First-principles data

formula, space group, functional, net magnetization [T], spin polarization at the Fermi level [%]
RbAg4Cu3F12, Im-3, r2SCAN+U, 0.16, -97